Calculated properties

Formula; Symmetry; Case; Method; Substitution energy [eV]
IrRhCoCu; #156; point defect Mn_Co, 1 in 9; DFT-PBEsol; -0.32